Calculated properties

According to LAK on r2SCAN geometries, a Ga atom (bonded to 4 O at 1.82 to 1.86 Å) in amorphous In-Ga oxide (In:Ga = 1:5) (defect-free, quenched sample 6) (remark: such values missed their lab check; a learned potential made the glass) has a nuclear quadrupole coupling constant C_Q of ⁷¹Ga of 11.3 MHz. According to r2SCAN with semicore states, a Ga atom (bonded to 4 O at 1.82 to 1.86 Å) (the highest in coupling of 3 such) in amorphous Ga-Zn-O with Ga:Zn = 5:1 (pristine, quenched model 3) (remark: such values missed their lab check; a learned potential made the glass) has a nuclear quadrupole coupling constant C_Q of ⁷¹Ga of 16.4 MHz. According to LAK on r2SCAN geometries, a Ga atom (bonded to 4 O; 3.50 Å from the defect) at an O vacancy with one H 2.2 Å away (charge -1; as H on metal; the missing O was bonded to 1 Ga and 3 Zn; the metals nearest to the vacant site are Ga at 1.5 Å, Zn at 1.7 Å, Zn at 1.8 Å, Zn at 2.0 Å and Ga at 3.3 Å) in amorphous Ga-Zn oxide (Ga:Zn = 1:1) (remark: such values missed their lab check; a learned potential made the glass; metals trap two of the electrons) has a nuclear quadrupole coupling constant C_Q of ⁷¹Ga of 13.4 MHz. At the HSE06 on r2SCAN geometries level, a Ga atom (bonded to 4 O; 3.42 Å from the defect) at interstitial H (charge +1; as a hydroxyl; nearest metals In at 2.5 Å, In at 2.5 Å, In at 2.7 Å, Zn at 3.0 Å and In at 3.3 Å) in amorphous In-Ga-Zn-O (In:Ga:Zn = 2:1:2) (remark: such values missed their lab check; a learned potential made the glass) shows a nuclear quadrupole coupling constant C_Q of ⁷¹Ga of 8.2 MHz. At the r²SCAN level, a Ga atom (bonded to 4 O; 3.50 Å from the defect) at interstitial H (charge +1; as a hydroxyl; nearest metals Ga at 2.4 Å, Ga at 2.5 Å, In at 2.7 Å, Ga at 2.9 Å and Ga at 3.0 Å) in amorphous In-Ga-Zn oxide (In:Ga:Zn = 2:3:1) (remark: such values missed their lab check; a learned potential made the glass) shows a nuclear quadrupole coupling constant C_Q of ⁷¹Ga of 8.6 MHz and an EFG asymmetry parameter η of 0.28. At the HSE06 on r2SCAN geometries level, a Ga atom (bonded to 5 O; 2.40 Å from the defect) at interstitial H (charge -1; as a hydroxyl; nearest metals Ga at 2.4 Å, Ga at 2.4 Å, Ga at 2.5 Å, In at 2.6 Å and Ga at 3.1 Å) in amorphous In-Ga-O with In:Ga = 1:2 (remark: such values missed their lab check; a learned potential made the glass; metals trap two of the electrons, and in HSE06 such forms are almost never as stable as charge +1; includes a lasting rearrangement of the glass; the sign means little, as η is near 1) shows a nuclear quadrupole coupling constant C_Q of ⁷¹Ga of -17.5 MHz. At the r²SCAN level, a Ga atom (bonded to 4 O; 3.09 Å from the defect) at an O vacancy (charge 0; the missing O was bonded to 3 Ga; nearest metals Ga at 1.6 Å, Ga at 1.8 Å, Ga at 2.1 Å, Ga at 3.1 Å and Ga at 3.3 Å) in a-Ga<sub>2</sub>O<sub>3</sub> (remark: such values missed their lab check; a learned potential made the glass) shows a nuclear quadrupole coupling constant C_Q of ⁷¹Ga of 17.7 MHz and an EFG asymmetry parameter η of 0.88. According to LAK on r2SCAN geometries, a Ga atom (bonded to 5 O; 2.72 Å from the defect) at interstitial H (charge -1; as a hydroxyl; nearest metals Ga at 2.5 Å, Ga at 2.5 Å, Ga at 2.7 Å, Ga at 2.9 Å and Zn at 2.9 Å) in amorphous In-Ga-Zn-O (In:Ga:Zn = 1:4:1) (remark: such values missed their lab check; a learned potential made the glass; metals trap two of the electrons, and in HSE06 such forms are almost never as stable as charge +1; includes a lasting rearrangement of the glass) has a nuclear quadrupole coupling constant C_Q of ⁷¹Ga of -13.8 MHz.